Formula, Theory, Remark, Result
amorphous Al2O3 with an IrSc overlayer, DFT (r2SCAN), a learned potential made the glass; this method failed a lab check: effective work function on HfO₂, effective work function 3.614 eV
amorphous HfSiO4 with a Mn overlayer, DFT (r2SCAN), a learned potential made the glass; this method failed a lab check: effective work function on HfO₂, effective work function 4.399 eV
amorphous SiO2 with an In3Zr overlayer, DFT (r2SCAN), a learned potential made the glass, effective work function 4.118 eV; work function of the parted electrode 4.125 eV; unrelaxed work of separation 0.184 J/m²
crystalline ZrC on amorphous HfSiO4 with 4.5 O/nm² between them, DFT (r2SCAN), a learned potential made the glass; this method failed its lab check, effective work function 3.799 eV
amorphous ZrO2 with a crystalline WAlN2 overlayer, DFT (r2SCAN), a learned potential made the glass; this method failed its lab check, effective work function 3.889 eV
amorphous HfO2 with a Rh3Nb overlayer, DFT (r2SCAN), a learned potential made the glass; this method failed a lab check: effective work function on HfO₂, effective work function 4.395 eV
crystalline HfTiN2 on amorphous ZrO2 with 2 O/nm² between them, DFT (r2SCAN), a learned potential made the glass; this method failed its lab check, effective work function 3.986 eV
amorphous Al2O3 with a TiV overlayer, DFT (r2SCAN), a learned potential made the glass; this method failed a lab check: effective work function on HfO₂, effective work function 3.684 eV